Calculated properties

IrPdRh in P-3m1, trigonal was studied in r²SCAN, where its volume per atom equals 14.3 Å^3/atom.